Computed values

According to r2SCAN, monoclinic Zr4Zn2In5 (P2/m, monoclinic) has an elastic modulus c46 of 6.0 GPa. At the r2SCAN+rVV10 level, monoclinic BiAuF8 (P2_1/m, monoclinic) shows an elastic modulus c46 of 0.5 GPa. At the r2SCAN level, YFe2GaC (Cmcm) shows an elastic modulus c11 of 163 GPa, an elastic modulus c12 of 94.6 GPa, an elastic modulus c13 of 129 GPa, an elastic modulus c22 of 205 GPa, an elastic modulus c23 of 50.0 GPa and an elastic modulus c33 of 227 GPa. According to r2SCAN+U, BaCoNb2O8 (P-1) has an elastic modulus c24 of -17.4 GPa, an elastic modulus c25 of 3.4 GPa, an elastic modulus c26 of 7.3 GPa, an elastic modulus c34 of -4.6 GPa, an elastic modulus c35 of 10.5 GPa and an elastic modulus c36 of 11.4 GPa. At the r2SCAN level, trigonal La9Co2Sn3 (P-3m1, trigonal) shows an elastic modulus c11 of 78.3 GPa, an elastic modulus c12 of 26.8 GPa, an elastic modulus c13 of 20.6 GPa, an elastic modulus c33 of 86.0 GPa, an elastic modulus c44 of 20.3 GPa and an elastic modulus c14 of -7.8 GPa. According to r2SCAN+rVV10, triclinic C8H11Cl2CuN2 (P-1, triclinic) has an elastic modulus c11 of 24.8 GPa, an elastic modulus c12 of 15.1 GPa, an elastic modulus c13 of 12.5 GPa, an elastic modulus c22 of 35.0 GPa, an elastic modulus c23 of 15.1 GPa and an elastic modulus c33 of 28.9 GPa. At the r2SCAN level, Mn3NiP2 (Pmc21) shows an elastic modulus c11 of 170 GPa, an elastic modulus c12 of 61.9 GPa, an elastic modulus c13 of 46.8 GPa, an elastic modulus c22 of 220 GPa, an elastic modulus c23 of 50.6 GPa and an elastic modulus c33 of 184 GPa. According to r2SCAN, orthorhombic BiMg2O2(PO4) (Pnma, orthorhombic) has an elastic modulus c11 of 132 GPa, an elastic modulus c12 of 43.8 GPa, an elastic modulus c13 of 59.1 GPa, an elastic modulus c22 of 278 GPa, an elastic modulus c23 of 57.3 GPa and an elastic modulus c33 of 196 GPa.